Calculated properties

Task: estimate the r2SCAN+D3(BJ) result for the (110) surface of cubic BAs [F-43m] (20.4 Å film).
Answer: electron affinity 4.7 eV